DFT results

AuGeP2 in I-42d, tetragonal, neutral vacant phosphorus site, supercell of 32 atoms | r2SCAN+D3(BJ) | electronic density of states near the Fermi level (within about 0.4 eV) 0.407 states/eV per atom
La8FeGa2 in P-1, triclinic | GGA-PBEsol | electronic density of states near the Fermi level (within about 0.4 eV) 0.997 states/eV per atom
Ba4SrInGa5 in P-6m2, Al substituting for Ga (3-fold site), 1 in 20 | r²SCAN | electronic density of states near the Fermi level (within about 0.4 eV) 0.557 states/eV per atom
Co2Ge in P4/nmm, tetragonal | HLE17 | electronic density of states near the Fermi level (within about 0.4 eV) 0.802 states/eV per atom | spin polarisation near the Fermi level -57.93 % | maximum atom-resolved spin moment 1.278 μ_B
Li2Ta3N5 in C2/m, monoclinic, niobium-on-tantalum substitution (site 2 of 3), 16.7% Nb substitution | HSEsol | electronic density of states near the Fermi level (within about 0.4 eV) 0.106 states/eV per atom
CaAgAl6 in P4/mmm, tetragonal, neutral silver antisite on the calcium site, supercell of 32 atoms | BEEF-vdW | electronic density of states near the Fermi level (within about 0.4 eV) 0.308 states/eV per atom
ScZn2Ge in P4/mmm, tetragonal, silicon-on-germanium substitution, substituted fraction x = 1/8 | r²SCAN | electronic density of states near the Fermi level (within about 0.4 eV) 0.279 states/eV per atom
Au in Im-3m | HSE | electronic density of states near the Fermi level (within about 0.4 eV) 0.242 states/eV per atom
MoSi2-type Ti2Pd in I4/mmm, V substituting for Ti, 5.56% V | GGA-PBEsol (remark: doubtful: the average over energy may be far from the value at the Fermi level itself, and can even change the other way) | electronic density of states near the Fermi level (within about 0.4 eV) 0.819 states/eV per atom
In2SbAsSn2S2 in Pm, monoclinic | GGA-PBEsol | electronic density of states near the Fermi level (within about 0.4 eV) 0.124 states/eV per atom | mixing energy relative to InSbSnS and InAsSnS in the R3m structure 2.152 meV atom⁻¹
ordered TiTa0.75Nb0.25C2 in C2/m, monoclinic | HSE | electronic density of states near the Fermi level (within about 0.4 eV) 0.243 states/eV per atom | Voigt–Reuss–Hill shear modulus 232.8 GPa | E_VRH 558.5 GPa | Poisson's ratio (Voigt–Reuss–Hill average) 0.199
TiVMo6 in P4/mmm, tetragonal, zirconium-on-vanadium substitution, substituted fraction x = 1/4 | LDA (VWN) | electronic density of states near the Fermi level (within about 0.4 eV) 0.695 states/eV per atom